| compound | system | theory | remark | stable charge q between the valence and conduction band edges of a-In$_3$GaZn$_2$O$_8$ [e] |
|---|---|---|---|---|
| an O vacancy with added H near the interface of amorphous Al2O3 on amorphous In3GaZn2O8 | 0.4 Å into the amorphous Al2O3 from interface 2 | r2SCAN meta-GGA | one site in one model; shallow levels aren't counted; the passivant doesn't stay bonded at the defect; a nearby site is lower; a lower state of another sort isn't counted; includes a wider rearrangement of the stack; its depth differs with its charge | 3 |
| missing O atom with 2 F atoms added, near the boundary of amorphous HfO$_2$ on amorphous In$_3$GaZn$_2$O$_8$ | z = 6.4 Å into amorphous In$_3$GaZn$_2$O$_8$, with z = 0 at interface 1 | HSE06 hybrid DFT | one site in one model; shallow levels aren't counted | 0.00 |